DFT results

Crystal  Symmetry  Case  Method  Remark  Substitutional energy [eV]
RuRhAl2  Fm-3m  Ni substituting for Rh, 1 in 8  HSE  doubtful  1.00
chalcopyrite CuBSe₂  #122  point defect S_Se, 1 out of 16  GGA-PBEsol  -  -0.52
Pd₅Cu₂Sb  #69  point defect Ga_Sb, 1 out of 4  GGA-PBEsol  -  -0.23
TiAu₂  #139  point defect Sc_Ti, 1 out of 9  r2SCAN+D3(BJ)  -  -1.19